Task: estimate the B3LYP-D4/C-PCM result for the Ga-Sb bond-breaking step in wet etching of GaSb (modeled by the Ga(OH)2(H2O)-SbH2 cluster) by liquid water (3 extra explicit H2O, pure water, hydrolysis reaction) (remark: this method missed its lab check; the metal has fewer neighbors than in many solids, so may react far more easily than its film; the metal may hold too few waters; ωB97M-V's barriers on metals are below measured ones).
Answer: G(top) − G(bottom) at 25 °C for the two points that set the ωB97M-V barrier 100.3 kJ mol⁻¹

Task: estimate the B3LYP-D4/C-PCM result for Si(OSiH3)2(CH3)–OSiH3 + HCl (aqueous Si–O cleavage, low-k organosilicate cluster model) (adduct-free direct pathway, 1 M etchant as a preformed complex, 3 added explicit waters) (remark: this method missed its lab check).
Answer: G(top) − G(bottom) at 25 °C for the two points that set the ωB97M-V barrier 101.3 kJ mol⁻¹

Q: What does B3LYP-D4/C-PCM give for the aqueous cleavage of the Si-O bond of Si(OSiH3)2F-OSiH3 (a cluster model of SiO2) by water (helped by NH4⁺) (associative pathway, 3 additional explicit waters, etchant concentration 1 mol/L) (remark: this method missed its lab check)?
A: The G(top) − G(bottom) at 25 °C for the two points that set the ωB97M-V barrier is 71.6 kJ mol⁻¹.

Task: estimate the B3LYP-D4/C-PCM result for the reaction of the SiO2 model cluster Si(OSiH3)F2-OSiH3 with OH⁻ and N(CH3)4⁺ in water that breaks the Si–O bond (3 additional explicit water molecules, 1 M preassociated etchant, associative pathway) (remark: this method missed its lab check).
Answer: G(top) − G(bottom) at 25 °C for the two points that set the ωB97M-V barrier 59.4 kJ mol⁻¹

Q: What does B3LYP-D4/C-PCM give for the aqueous reaction of the F⁻ ion with BF2-OSi(OH)3 (a cluster representing borosilicate glass) that breaks the B-O bond (associative pathway, 3 additional explicit waters, etchant concentration 1 mol/L) (remark: this method missed its lab check; a lower path may exist)?
A: The G(top) − G(bottom) at 25 °C for the two points that set the ωB97M-V barrier is 135.8 kJ mol⁻¹.

Q: What does B3LYP-D4/C-PCM give for the aqueous cleavage of the Si-C bond of Si(CH2SiH3)2F-CH2SiH3 (a cluster model of SiC or SiCO) by water (3 further explicit waters, in pure water, associative path) (remark: this method missed its lab check)?
A: The G(top) − G(bottom) at 25 °C for the two points that set the ωB97M-V barrier is 195.8 kJ mol⁻¹.

Q: What does B3LYP-D4/C-PCM give for Si-N acid hydrolysis in SiH(NH2)2-NHSiH3 (cluster model of H-rich nitride or polysilazane, etchant: H3O⁺, solvent: water) (associative pathway, 3 additional explicit waters, etchant concentration 1 mol/L) (remark: this method missed its lab check; probably overstates the barrier, as another protonated group would leave first; another path, with a much lower barrier, may be taken instead; ωB97M-V's Si-N barriers are far below those from measured etch rates)?
A: The G(top) − G(bottom) at 25 °C for the two points that set the ωB97M-V barrier is 66.1 kJ mol⁻¹.

Q: What does B3LYP-D4/C-PCM give for HCl-induced Ge-Ge bond breaking in GeH2(GeH3)-GeH3 (a germanium cluster model) in water (adduct-free direct pathway, 1 M etchant as a preformed complex, 3 added explicit waters) (remark: this method missed its lab check; ωB97M-V's barriers for Ge and SiGe are far above those from measured etch rates)?
A: The G(top) − G(bottom) at 25 °C for the two points that set the ωB97M-V barrier is 148.3 kJ mol⁻¹.

Task: estimate the B3LYP-D4/C-PCM result for the cleavage of the Si–O bond by H3PO4 in water for the Si(OSiH3)F2-OSiH3 cluster model of SiO2 (associative pathway, 3 additional explicit waters, etchant concentration 1 mol/L) (remark: this method missed its lab check).
Answer: G(top) − G(bottom) at 25 °C for the two points that set the ωB97M-V barrier 57.9 kJ mol⁻¹

Q: What does B3LYP-D4/C-PCM give for the Si–N bond-breaking reaction of Si(NHSiH3)2F-NHSiH3 (a cluster representing silicon nitride) with HF and acetic acid in water (3 additional explicit water molecules, 1 M preassociated etchant, associative pathway) (remark: this method missed its lab check; ωB97M-V's Si-N barriers are far below those from measured etch rates)?
A: The G(top) − G(bottom) at 25 °C for the two points that set the ωB97M-V barrier is 50.3 kJ mol⁻¹.

Q: What does B3LYP-D4/C-PCM give for the aqueous cleavage of the Si-C bond of Si(OH)3-C≡CH (a cluster model of a low-k film, as made or after a plasma) by HF2⁻ (associative pathway, 3 additional explicit waters, etchant concentration 1 mol/L) (remark: this method missed its lab check; B3LYP-D4 and ωB97M-V disagree, so the saddle may be misplaced)?
A: The G(top) − G(bottom) at 25 °C for the two points that set the ωB97M-V barrier is 90.4 kJ mol⁻¹.

Q: What does B3LYP-D4/C-PCM give for the aqueous-phase hydrolysis of the Si-O linkage by H3O⁺ in the Si(OH)F2-OSiH3 cluster representing SiO2 (associative pathway, 3 additional explicit waters, etchant concentration 1 mol/L) (remark: this method missed its lab check; probably too high, as the hydronium must stay beside the bond)?
A: The G(top) − G(bottom) at 25 °C for the two points that set the ωB97M-V barrier is 75.9 kJ mol⁻¹.